DFT results

rev-vdW-DF2 predicts that adsorbed H2O on Ru(0001) bearing 1.3 preadsorbed 1,5-cyclooctadiene (cod) molecules per nm² (1.59 nm² cell, cod: 1,5-cyclooctadiene) (remark: this method missed its lab check on clean surfaces; the clean surface's cell may differ in width) has a coverage-induced change in adsorption energy from the clean surface (positive if weaker) of 0.10 eV.
rev-vdW-DF2 gives Mo((CH3)3CN)2(N(CH3)2)2 adsorbed on Mo(321) precovered with 1.8 (CH3)3CN per nm² (1.67 nm² cell) (remark: this method missed its lab check on clean surfaces; it may split as it lands; an adsorbed state may be short-lived) a coverage-induced change in adsorption energy from the clean surface (positive if weaker) of 0.96 eV.
rev-vdW-DF2 predicts that SiHCl3 on Ni/Si-terminated NiSi(111) with 0.6 iPr-dad nm⁻² preadsorbed (1.54 nm² cell, iPr-dad: 1,4-diisopropyl-1,4-diazabutadiene) (remark: this method missed its lab check on clean surfaces; the clean surface's cell may differ in width) has a coverage-induced change in adsorption energy from the clean surface (positive if weaker) of -0.11 eV.
rev-vdW-DF2 predicts that W(CH3)6 on the Si-terminated tetragonal WSi2(112) surface at an initial W coverage of 18.5 atoms/nm² (1.24 nm² cell) (remark: this method missed its lab check on clean surfaces; an adsorbed state may be short-lived; it may split as it lands; the layer is metastable; it binds differently on the clean surface) has a coverage-induced change in adsorption energy from the clean surface (positive if weaker) of -3.76 eV.
r²SCAN+rVV10//rev-vdW-DF2 predicts that H adsorbed on the Co/Si-terminated (100) surface of CoSi with 5.1 preadsorbed P atoms per nm² (1.56 nm² cell) (remark: the same calculation in rev-vdW-DF2 missed its lab check on clean surfaces; the slab's lower magnetic state isn't used; the clean surface's cell may differ in width) has a coverage-induced change in adsorption energy from the clean surface (positive if weaker) of 0.00 eV.
optB88-vdW//rev-vdW-DF2 predicts that the SiHCl3 adsorbate on the Si termination of TiSi2(111) (C54 structure) with an existing bromine adlayer of 8.8 atoms nm⁻² (1.36 nm² cell) (remark: the same calculation in rev-vdW-DF2 missed its lab check on clean surfaces; the surface itself rearranges; a pose with a barely broken bond is lower; an adsorbed state may be short-lived; the layer has a lower arrangement that the search missed; the search may have missed a lower arrangement of the layer; may include a further rebuilding of the surface; the layer is metastable) has a coverage-induced change in adsorption energy from the clean surface (positive if weaker) of -0.03 eV.
RPBE//rev-vdW-DF2 predicts that SiHCl3 adsorbed on the N(CH3)2-precovered Si-terminated TaSi2(10-12) surface (3.9 N(CH3)2/nm²) (1.53 nm² cell) (remark: the same calculation in rev-vdW-DF2 missed its lab check on clean surfaces; an adsorbed state may be short-lived) has a coverage-induced change in adsorption energy from the clean surface (positive if weaker) of -0.04 eV.
RPBE//rev-vdW-DF2 gives BH3 adsorbed on Ir(111) precovered with 1.9 hfac per nm² (1.61 nm² cell, hfac: hexafluoroacetylacetonate) (remark: the same calculation in rev-vdW-DF2 missed its lab check on clean surfaces; the clean surface's cell may differ in width) a coverage-induced change in adsorption energy from the clean surface (positive if weaker) of 0.24 eV.
r²SCAN+rVV10//rev-vdW-DF2 predicts that extra H atom on NiAl(110) (Al/Ni termination) at a pre-existing H coverage of 11.0 nm⁻² (1.64 nm² cell) (remark: the same calculation in rev-vdW-DF2 missed its lab check on clean surfaces; the clean surface's cell may differ in width) has a coverage-induced change in adsorption energy from the clean surface (positive if weaker) of 0.36 eV.
rev-vdW-DF2 gives O* on Rh(111) precovered with 1.3 hfac/nm² (1.57 nm² cell, hfac: hexafluoroacetylacetonate) (remark: this method missed its lab check on clean surfaces; the clean surface's cell may differ in width) a coverage-induced change in adsorption energy from the clean surface (positive if weaker) of 0.05 eV.
rev-vdW-DF2 predicts that MoO2Br2 on the Si-terminated (110) surface of Mo3Si precovered with 11.8 O/nm² (1.35 nm² cell) (remark: this method missed its lab check on clean surfaces; the surface itself rearranges; the layer rearranges into a higher form than its reference, and a lower one may exist; it may split as it lands; the layer has a lower arrangement that the search missed) has a coverage-induced change in adsorption energy from the clean surface (positive if weaker) of 1.21 eV.
optB88-vdW//rev-vdW-DF2 predicts that TaI5 on the Al-terminated (110) surface of Al3Ta precovered with 17.2 H/nm² (1.4 nm² cell) (remark: the same calculation in rev-vdW-DF2 missed its lab check on clean surfaces; the surface itself rearranges; it may split as it lands; an adsorbed state may be short-lived; the search may have missed a lower arrangement of the layer; may include a further rebuilding of the surface; it binds differently on the clean surface) has a coverage-induced change in adsorption energy from the clean surface (positive if weaker) of 0.63 eV.
r²SCAN+rVV10//rev-vdW-DF2 gives Cu(P(CH3)3)(acac) adsorbed on Al-terminated θ-CuAl2(001) precovered with 16.4 H per nm² (1.83 nm² cell, acac: acetylacetonate) (remark: the same calculation in rev-vdW-DF2 missed its lab check on clean surfaces; the surface itself rearranges; a bond is so stretched that an adsorbate may be little more than its pieces; the layer rearranges into a higher form than its reference, and a lower one may exist; an adsorbed state may be short-lived; it may split as it lands; may include a further rebuilding of the surface; the clean surface was searched harder than the layer) a coverage-induced change in adsorption energy from the clean surface (positive if weaker) of 1.16 eV.
rev-vdW-DF2 gives Al(CH3)2Cl on the Al-terminated (100) surface of RuAl precovered with 13.0 F/nm² (1.07 nm² cell) (remark: this method missed its lab check on clean surfaces; the surface itself rearranges; the layer rearranges into a higher form than its reference, and a lower one may exist; an adsorbed state may be short-lived; it binds differently on the clean surface) a coverage-induced change in adsorption energy from the clean surface (positive if weaker) of 0.25 eV.